Simulation summary

[rev-vdW-DF2//r²SCAN+rVV10] initially bare Cu(111), after adsorbing 6.1 H per nm², reaction H(g) → H(surface), 0.66 nm² cell (remark: r2SCAN+rVV10 missed its lab check): mean energy of reaction for building up this coverage from zero = -2.64 eV
[r²SCAN+rVV10] Si0.5Ge0.5(100)-(2×1) surface with one Cl on each dimer atom, after F has replaced 6.5 Cl per nm², reaction Cl(surface) + HF(g) → F(surface) + HCl(g), 1.23 nm² surface cell (remark: this method missed its lab check on metals; a rebuilt layer, which a real surface needn't reach; one random arrangement of the alloy): mean energy of reaction for building up this coverage from zero = -0.11 eV, average ΔE of reaction over the coverage range from 4.9 per nm² to the present coverage = -0.17 eV
[HSE06//r²SCAN+rVV10] hydroxylated m-HfO2(-111) (2.3 terminal and 2.3 bridging OH nm⁻²) after exchange of 4.6 OH nm⁻² for F, reaction OH(surface) + HF(g) → F(surface) + H2O(g), 1.31 nm² surface cell (remark: not checked against measurements): mean energy of reaction for building up this coverage from zero = -0.43 eV, average ΔE of reaction over the coverage range from 3.1 per nm² to the present coverage = -0.30 eV
[(RPA+rSE)@PBEsol//r²SCAN+rVV10] AlN(0001), with NH2 on three in four of the top Al atoms and NH3 on the rest, after replacing 9.0 NH2 per nm² by Br, reaction NH2(surface) + HBr(g) → Br(surface) + NH3(g), 1.00 nm² cell (remark: not checked against measurements; a rebuilt layer, which a real surface needn't reach; the polar slab has an unscreened field): mean energy of reaction for building up this coverage from zero = -0.39 eV
[RPBE//r²SCAN+rVV10] Al(110) surface carrying 4.4 adsorbed bromine atoms per nm², with no termination before adsorption, reaction 1/2 Br2(g) → Br(surface), 0.90 nm² surface cell (remark: r2SCAN+rVV10 missed its lab check): mean energy of reaction for building up this coverage from zero = -1.69 eV, average ΔE of reaction over the coverage range from 2.2 per nm² to the present coverage = -1.61 eV
[r²SCAN+rVV10] (2×1) Si(100) with H on every dimer atom, one each, after 5.1 nm⁻² of the H is displaced by Br, reaction H(surface) + 1/2 Br2(g) → Br(surface) + 1/2 H2(g), 1.18 nm² surface cell (remark: this method missed its lab check on metals): mean energy of reaction for building up this coverage from zero = -1.41 eV
[rev-vdW-DF2//r²SCAN+rVV10] initially unpassivated NiAl(110) with sulfur adsorbed to an areal density of 17.3 atoms/nm², reaction S(g) → S(surface), 0.92 nm² surface cell (remark: r2SCAN+rVV10 missed its lab check; a rebuilt layer, which a real surface needn't reach; r2SCAN+rVV10's magnetism here may be an artefact): mean energy of reaction for building up this coverage from zero = -4.33 eV
[RPBE//r²SCAN+rVV10] Ni(111) surface carrying 1.6 adsorbed chlorine atoms per nm², with no termination before adsorption, reaction HCl(g) → Cl(surface) + 1/2 H2(g), 0.62 nm² surface cell (remark: r2SCAN+rVV10 missed its lab check): mean energy of reaction for building up this coverage from zero = -0.79 eV